Simulation summary

PBEsol run on CdAl2C (P6_3/mmc, #194) finished: average DOS within approximately ±0.2 eV of the Fermi level = 0.312 states/eV per atom
HSE12+SOC run on RuNb3C2N2 (P3m1, #156) finished: average DOS within approximately ±0.2 eV of the Fermi level = 0.287 states/eV per atom
HSE06 run on YAg (Cmcm, #63) finished: average DOS within approximately ±0.2 eV of the Fermi level = 0.639 states/eV per atom, average electron speed at the Fermi level = 3.726 10⁵ m/s, polycrystalline shear modulus in the Voigt-Reuss-Hill approximation = 15.00 GPa, Young's modulus (Voigt–Reuss–Hill average) = 41.60 GPa, Poisson's ratio (Hill) = 0.387, polycrystalline longitudinal elastic wave velocity vl = 3.522 km/s
PBEsol run on NbAlF3 (Pm-3m, #221) finished: average DOS within approximately ±0.2 eV of the Fermi level = 1.196 states/eV per atom
mBEEF run on NdZnIn3 (I4mm) finished: average DOS within approximately ±0.2 eV of the Fermi level = 1.105 states/eV per atom, spin polarisation near the Fermi level = 77.95 %, max. atomic spin moment ms = 3.189 μB
TM run on body-centered cubic V, (111) in-plane biaxial strain of +2%, no out-of-plane cell relaxation finished: average DOS within approximately ±0.2 eV of the Fermi level = 1.855 states/eV per atom, average electron speed at the Fermi level = 3.745 10⁵ m/s, total energy per atom referenced to zero strain = 12.57 meV atom⁻¹, average of the two in-plane principal stresses (tension taken as positive) = 7.757 GPa
r2SCAN+rVV10 run on LiS8 (Cm, #8), P = 4.5 GPa finished: average DOS within approximately ±0.2 eV of the Fermi level = 0.189 states/eV per atom
WC run on Mo3Pd5 (Pmm2, #25) finished: average DOS within approximately ±0.2 eV of the Fermi level = 0.799 states/eV per atom
r2SCAN run on SnIn2GeP4 (Fmm2, #42), ε_biax = +3% in the (001) plane finished: average DOS within approximately ±0.2 eV of the Fermi level = 0.092 states/eV per atom, total energy per atom referenced to zero strain = 12.86 meV atom⁻¹, average of the two in-plane principal stresses (tension taken as positive) = 2.806 GPa
MS0 run on ScAuTe2 (R-3m) finished: average DOS within approximately ±0.2 eV of the Fermi level = 0.146 states/eV per atom
HSE06 run on TiRuPtCu (Pmmm), at 6 GPa finished: average DOS within approximately ±0.2 eV of the Fermi level = 0.536 states/eV per atom, average electron speed at the Fermi level = 3.993 10⁵ m/s
r2SCAN run on Nb2WMo6 (C2/m) finished: average DOS within approximately ±0.2 eV of the Fermi level = 0.474 states/eV per atom